{"compound": "freestanding (110)-oriented tetragonal HfO2 (P42/nmc) thin film with a thickness of 2 cation layers", "system": "planes indexed using lattice constants 3.6, 3.6, 5.2 Å, after adsorption of 2 H2O on each face of the 26 Å² cell", "method": "one-shot HSE06 on r²SCAN+rVV10 orbitals and geometries", "remark": "this method missed its lab check; sensitive to the arrangement of H; the k-mesh can miss a band edge", "ionisation energy (from the bulk band edge, mean of both faces) [eV]": 6.50}
{"compound": "freestanding (110)-oriented tetragonal ZrO2 (P42/nmc) thin film with a thickness of 6 cation layers", "system": "planes indexed using lattice constants 3.6, 3.6, 5.2 Å, after adsorption of 2 HCl on each face of the 26 Å² cell", "method": "one-shot HSE06 on r²SCAN+rVV10 orbitals and geometries", "remark": "this method missed its lab check; it may have no barrier to the lower form; sensitive to the arrangement of H; only metastable; the k-mesh can miss a band edge", "ionisation energy (from the bulk band edge, mean of both faces) [eV]": 9.69}
{"compound": "free-standing Hf0.5Zr0.5O2 slab (parent phase: antipolar orthorhombic Pbca, orientation: (011), cation layers: 7)", "system": "indices in the a, b, c = 10.0, 5.2, 5.1 Å setting, Hf/Zr alternating plane by plane, adsorbate-free", "method": "r²SCAN+rVV10", "remark": "not checked against measurements; the k-mesh can miss a band edge", "ionisation energy (face with the higher vacuum level) [eV]": 6.68, "ionisation energy (face with the lower vacuum level) [eV]": 6.65, "electron affinity (face with the higher vacuum level) [eV]": 2.42, "electron affinity (face with the lower vacuum level) [eV]": 2.38, "computed band gap (counting any surface states) [eV]": 4.26}